DFT results

Crystal & Space group & Case & Theory & Remark & Result \\
\hline
orthorhombic BeSiN$_2$ & Pmc2$_1$ & - & HSE06 & - & theoretical smallest direct band-gap energy E$_g$,dir 6.98 eV \\
Na3CuTe2 & I4132 & - & r²SCAN+rVV10 & - & heat of formation -0.76 eV/atom \\
cubic Ti$_7$MoN$_8$ & Fm-3m & - & r2SCAN & - & volumetric mass density 5.91 g/cc; formation energy with respect to competing phases 29 meV per atom; cohesive energy of the solid 6.53 eV/atom; density of states at the Fermi level 0.40 per eV per atom \\
orthorhombic Al$_5$Si & Cmmm & - & r2SCAN & - & magnetization M 0.00 μ_B/atom \\
tetragonal Hf$_{18}$Si$_{19}$ & P-4m2 & - & LDA & - & atomic volume 16.4 Å³/atom \\
orthorhombic TaVO$_5$ & Pnma & - & DD-r²SCANH with spin-orbit coupling & - & E$_g$^dir − E$_g$ (DD-r2SCANH) 0.02 eV \\
tetragonal TaMo$_7$Ge$_4$Si$_{12}$ & P4/mmm & compare: mixture & RPBE against the same mixture relaxed again & - & energy above the competing-phase mixture (RPBE) 30 meV per atom \\
tetragonal CoSi$_3$P$_4$ (102) & I-42m & slab: large & r2SCAN & - & H$_2$O adsorption energy (r2SCAN) -0.97 eV; NH$_3$ adsorption energy (r2SCAN) -1.40 eV; H$_2$O adsorption energy minus NH$_3$ adsorption energy with the r2SCAN meta-GGA functional 0.44 eV \\
monoclinic WMn$_4$Sn$_4$ & C2/m & - & r2SCAN & the magnetic order is undecided & magnetization M 0.06 μ_B/atom \\
Ca2V2O7 & P41212 & - & r2SCAN & - & volumetric mass density 3.25 g/cc; formation energy with respect to competing phases 6 meV per atom; cohesive energy of the solid 6.05 eV/atom \\
La2(CO3)3 & R-3c & - & HSE06 & - & theoretical smallest direct band-gap energy E$_g$,dir 6.49 eV; volumetric mass density 3.79 g/cc \\
Ca6Sc2O9 & P-3m1 & - & HSE06 & - & theoretical E$_g$ 5.29 eV \\
Sc2Fe3Co & R-3m & ion: Fe, by: vacancy, directions: 1 & a learned potential (on structures that it relaxed and DFT didn't) & - & diffusion barrier of iron vacancies along the easiest route, computed with a machine-learning force field (MLFF) 1.00 eV \\
triclinic Ba$_5$BeTa$_{24}$O$_{66}$ & P1 & - & r2SCAN & - & atomic volume 13.4 Å³/atom \\
tetragonal Na$_5$In$_2$Ga$_3$O$_{10}$ & I-4 & - & HSE06 & - & theoretical E$_g$ 3.71 eV \\
monoclinic LiCr$_4$N$_5$ (101) & C2/m & - & r2SCAN & - & surface energy per unit area 1.22 J/m2 \\